The (210) surface of Tb2InGe2 (P4/mbm) was studied in r2SCAN meta-GGA, where its surface energy equals 0.88 J/m2.
Within r2SCAN meta-GGA, the (101) surface of HfTaZnGa4Ge (Pmm2) is found to have a surface energy of 1.52 J/m2.